Simulation summary

Zn3Mn3Ba3Se8S [P1], middle pair by r²SCAN+rVV10 (remark: not the ground state) -> net spin magnetisation per cell 30 μB, maximum local spin moment 4.611 μB
In2BaTe4 [P4/nbm], neutral tellurium-site vacancy (V_{Te}), 28-atom cell, from the pure elements by r²SCAN+D4 (remark: doubtful: it includes the strain energy of another functional's geometry) -> formation energy E_f 2.12 eV
PdZrMg [P31m], niobium atom occupying a zirconium lattice site (Nb_{Zr}), 1 in 9 by DFT (PBEsol) -> D(E) averaged from about 0.4 eV below to about 0.4 eV above E_F 0.807 states/eV per atom
Ni4Pt4FeMn2 [Immm] by DFT (PBEsol) -> atomic volume 12.6 Å^3/atom
Li10N3Br [P-6m2], neutral lithium-site vacancy (V_{Li}) (12-fold site), 28-atom cell by hybrid DFT (HSE06) -> calculated widest DOS gap near the Fermi level E_F 0.876 eV, calculated gap between the highest occupied and lowest unoccupied levels 0.589 eV, net spin magnetisation per cell 1 μB, maximum local spin moment 0.424 μB
NbTa2C3(10-10) slab [P-3m1], 5.4 Å film by DFT (r2SCAN) -> calculated band gap E_g 0.00 eV
WTiO4 [P21212], (100) surface, 11.6 Å film by hybrid DFT (HSE06) (remark: doubtful: this k-mesh is coarse for a metal) -> work function 5.70 eV
In3ZrHf3(0001) slab [P63/m], 12.5 Å film by hybrid DFT (HSE06) -> calculated band gap E_g 0.00 eV
LuLiSTe(11-20) slab [P3m1], 6.1 Å film by DFT-LDA (remark: doubtful: it includes the strain energy of another functional's geometry) -> surface energy per unit area 0.76 J/m^2
KTl2Br3 [Immm] by hybrid DFT (HSE06) -> calculated band gap E_g 3.73 eV
W3Te4 [R-3] by DFT (PBEsol) -> softest optical mode frequency at q = 0 (negative if unstable) 60.41 cm-1
CdAg2SiS4(100) slab [I-42m], 8.3 Å film by HSE12 -> IP 6.62 eV
RhNb [P4/mmm], hafnium atom occupying a niobium lattice site (Hf_{Nb}), 1 in 16 by DFT (PBEsol) (remark: doubtful) -> substitution energy E_sub -0.61 eV
Zn2MgS2Te [P3m1], neutral magnesium-site vacancy (V_{Mg}), 54-atom cell by AM05 (remark: doubtful) -> net spin magnetisation per cell 0.326 μB, maximum local spin moment 0.038 μB
UCu2P2O10 [C2/m], N substituting for O (site 4 of 4), 1 in 20 by r²SCANh (remark: doubtful) -> calculated widest DOS gap near the Fermi level E_F 2.444 eV
Ni3AgAl4 [P4/mmm], neutral Al-on-Ag antisite, 32-atom cell by hybrid DFT (HSE06) -> D(E) averaged from about 0.4 eV below to about 0.4 eV above E_F 0.224 states/eV per atom
AlFeNaH6 [P312], neutral sodium-site vacancy (V_{Na}), 72-atom cell, from the pure elements by DFT (PBEsol) -> formation energy E_f 1.95 eV
W2Re3Ta2 [Cm] by AM05 -> calculated band gap E_g 0.00 eV
AuIrBa2Ge(110) slab [P4/nmm], 6.5 Å film by HSE12s -> calculated band gap E_g 0.00 eV
AlCu2IrSc4 [R-3m] by DFT (r2SCAN) -> D(E) averaged from about 0.4 eV below to about 0.4 eV above E_F 0.566 states/eV per atom
yttrium iridate [Fd-3m], nitrogen atom occupying an oxygen lattice site (N_{O}) (next to 2 Ir), 1 in 28 by hybrid DFT (HSE06) (remark: doubtful: the run may have ended in a false, metastable or unconverged electronic or spin state) -> substitution energy E_sub 1.79 eV
LaCu4P3 [P4/mmm] by hybrid DFT (HSE06) -> D(E) averaged from about 0.4 eV below to about 0.4 eV above E_F 0.255 states/eV per atom
TaZr7C4N4 [Pm] by MACE-MPA-0 (machine-learned potential) -> Hill-averaged shear modulus G_H 138.8 GPa, aggregate Young's modulus Y (VRH) 348.4 GPa, Poisson's ratio (Hill) 0.255
InAg2Y3(101) slab [P4/mmm], 13.7 Å film by DFT (PBEsol) -> work function 3.46 eV
Al2ZnLa4 [R-3m] by DFT (PBEsol) -> atomic volume 28.7 Å^3/atom
Ir3Sc2Y(110) slab [P4/mmm], 6.8 Å film by MGGAC -> work function 4.17 eV
ReCsCl6(11-20) slab [R-3], 4.7 Å film by DFT-LDA -> magnetic moment 0.25 μ_B/atom
pyrite-type GeN2 [Pa-3] by N12 -> ΔE_f 0.26 eV/atom
PtNb2(101) slab [I4/mcm], 8.0 Å film by DFT (PBEsol) -> work function 4.36 eV
Pt4CoFe3 [P4/mmm] by DFT (PBEsol) (remark: without LO-TO splitting) -> ω_max(Γ) 270 cm-1
Ca2TeCl2 [P-3m1] by HSE03 -> CBM effective mass 0.50 mₑ
In2Al3P3As2 [Imm2], (100) surface, 8.1 Å film by hybrid DFT (HSE06) -> calculated minimum direct band gap 2.302 eV